- ScPdAs in P63mc, hexagonal, (10-12) surface: r2SCAN+rVV10 γ_surf 1.42 J/m²
- PbTi(BO3)2 in R-3, (0001) surface, another cut: r2SCAN+rVV10 (remark: may be polar) γ_surf 1.71 J/m²
- TlNi2S2 in I4/mmm, tetragonal, (105) surface, spin polarisation off: DFT-PBE γ_surf 0.24 J/m²
- BaGeH in Cmcm, (130) surface: r2SCAN+rVV10 γ_surf 0.50 J/m²
- YPd2Si2 in I4/mmm, tetragonal, (112) surface: DFT (r2SCAN) γ_surf 1.44 J/m²
- α-Ta2C in P-3m1, trigonal, (0001) surface: DFT-PBE γ_surf 2.90 J/m²
- AcSBr in Pnma, orthorhombic, (011) surface: r2SCAN+rVV10 γ_surf 0.63 J/m²
- Pt7Au2Cd3 in P2/m, monoclinic, (10-1) surface: DFT-PBE γ_surf 1.06 J/m²
- Li2PdO3 in C2/m, monoclinic, (111) surface: DFT (r2SCAN) (remark: may be polar) γ_surf 1.51 J/m²
- tetragonal WSi2, (103) surface: DFT-PBE γ_surf 2.36 J/m²
- Sc3Zr in I4/mmm, tetragonal, (001) surface: DFT-PBE γ_surf 1.22 J/m²
- Hf2Tl3C in P-3m1, trigonal, (0001) surface: r2SCAN+rVV10 γ_surf 0.45 J/m²